1. YPaN₂Te in No. 107: r²SCAN first-neighbor distance r(Pa–N) 2.19 Å, first-neighbor distance r(Y–N) 2.31 Å, first-neighbor distance r(Y–Te) 3.47 Å